DFT results

Ge-O bond breaking by HF2⁻(aq) in GeO2 modeled as a GeF3-OGe(OH)3 cluster, 3 further explicit waters, etchant at 1 mol/L, associative path; LC-ωPBE-D3(BJ)/SMD//B3LYP-D4 (remark: this method missed its lab check); effective activation Gibbs energy at 25 °C (maximum rise above the lowest preceding minimum, reactants and off-path minima included): 46.1 kJ/mol; log10(k_Eyring/s⁻¹) per bond at 25 °C with 1 mol/L etchant: 4.7
H3PO4-facilitated water attack on cluster-modeled SiCN (Si(OH)3-NHCH3) with Si-N bond rupture in an aqueous medium, 3 further explicit waters, etchant at 1 mol/L, associative path; ωB97M-V/C-PCM//B3LYP-D4 (remark: this method missed its lab check; ωB97M-V's Si-N barriers are far below those from measured etch rates); effective activation Gibbs energy at 25 °C (maximum rise above the lowest preceding minimum, reactants and off-path minima included): 41.8 kJ/mol; log10(k_Eyring/s⁻¹) per bond at 25 °C with 1 mol/L etchant: 5.5
cleavage of the Si–O bond in Si(CH3)(OH)2-OH, a molecular model of low-k organosilicate glass, by the F⁻ ion in water, 3 further explicit waters, etchant at 1 mol/L, associative path; LC-ωPBE-D3(BJ)/SMD//B3LYP-D4 (remark: this method missed its lab check); activation free energy at 25 °C (largest rise from the reactants or any earlier minimum): 94.0 kJ/mol; log10(k_Eyring/s⁻¹) per bond at 25 °C with 1 mol/L etchant: -3.7
SiHF-Si + HO2⁻ reaction (aqueous Si-Si oxidation, Si(100) modeled as an edge of the H-terminated Si10 cage), 3 further explicit waters, etchant at 1 mol/L, multistep oxidation; ωB97M-V/C-PCM//B3LYP-D4 (remark: this method missed its lab check); activation free energy at 25 °C (largest rise from the reactants or any earlier minimum): 28.5 kJ/mol; log10(k_Eyring/s⁻¹) per bond at 25 °C with 1 mol/L etchant: 7.8